Calculated properties

formula & space group & system & method & remark & result \\
\hline
trigonal NaMnVF6 & P312 & - & GGA-PBEsol & - & volume per atom 13 Å^3/atom \\
CHF3 & P63 & at 8 GPa & r2SCAN+D3(BJ) & doubtful: two programs disagree under rVV10 & CBM effective mass 2.41 mₑ \\
tetragonal Na3WO4 & I-42m & - & LDA+U & doubtful: a missing or small moment may come from starting with too little spin, or none & density of states within about 0.2 eV of the Fermi energy 0.459 states/eV per atom \\
triclinic C14H12Br4 & P-1 & - & DFT-LDA & - & computed band gap Eg 2.5 eV \\